Calculated properties

Formula  Space group  Method  Result
InTi3S6  P-3m1  r²SCAN+rVV10  real part of the dielectric function at 633 nm 6.2; imaginary permittivity ε″ at 633 nm 16
Cs₂F₆MgSr  P4/mmm, No. 123  DFT (r2SCAN)  VB1–VB2 splitting 0.00 eV
F₅KTc  C2/c, No. 15  DFT (r2SCAN)  electric field gradient (EFG) Vzz at potassium nuclei -1.01 ×10²¹ V/m²; potassium electric field gradient (EFG) asymmetry parameter 0.03; magnitude of the K quadrupole coupling constant 1.47 MHz; highest K NQR frequency 0.736 MHz; electric field gradient (EFG) Vzz at technetium nuclei 18.6 ×10²¹ V/m²; technetium electric field gradient (EFG) asymmetry parameter 0.30
AlP₃  R3̄m, No. 166  DFT (r2SCAN)  heat of formation -0.24 eV per atom
Ca₂Fe₇O₁₁  C2/m, No. 12  r²SCAN+U  average atomic basin volume of calcium from Bader analysis 10.9 Å³; average atomic basin volume of iron from Bader analysis 8.3 Å³; average atomic basin volume of oxygen from Bader analysis 12.1 Å³
CuFeRh₂  P4/mmm, No. 123  DFT (r2SCAN)  Fe 3d projected DOS at the Fermi level (states/eV per Fe atom) 0.30; Rh 4d projected DOS at the Fermi level (states/eV per Rh atom) 0.87; Cu 3d projected DOS at the Fermi level (states/eV per Cu atom) 0.50
AgF₆GeK  P312, No. 149  r²SCAN shifted to the HSE06 gap  RI at 589 nm (polarization ⊥ c) 1.43; c-axis refractive index at 589 nm 1.41
Cu₈Ga₂Mn  C2/m, No. 12  DFT (r2SCAN)  number of electrons in occupied 3d states per Mn atom 5.6; manganese 3d band centre (filled states only, Fermi level at zero) -3.37 eV; number of electrons in occupied 3d states per Cu atom 9.7; copper 3d band centre (filled states only, Fermi level at zero) -3.40 eV; number of electrons in occupied 4s states per Ga atom 1.3; gallium 4s band centre (filled states only, Fermi level at zero) -7.15 eV